formula	space group	method	result
cubic YScZnIn intermetallic	F-43m, #216	r²SCAN	stiffness coefficient c11 94.2 GPa; stiffness coefficient c12 58.2 GPa; stiffness coefficient c44 60.1 GPa
LaMg2Rh	Cmcm	r²SCAN	stiffness coefficient c11 70.0 GPa; stiffness coefficient c12 26.0 GPa; stiffness coefficient c13 52.0 GPa; stiffness coefficient c22 102 GPa; stiffness coefficient c23 37.7 GPa; stiffness coefficient c33 70.0 GPa
tetragonal BaBi₄O₆Cl₂	I4/mmm, #139	r2SCAN+rVV10	stiffness coefficient c11 124 GPa; stiffness coefficient c12 75.5 GPa; stiffness coefficient c13 26.2 GPa; stiffness coefficient c33 53.3 GPa; stiffness coefficient c44 22.3 GPa; stiffness coefficient c66 63.8 GPa
triclinic C₁₂H₂₂Er₂O₂₃	P1, #1	r2SCAN+rVV10	stiffness coefficient c44 13.5 GPa; stiffness coefficient c55 15.6 GPa; stiffness coefficient c66 19.9 GPa; stiffness coefficient c14 1.9 GPa; stiffness coefficient c15 3.3 GPa; stiffness coefficient c16 0.2 GPa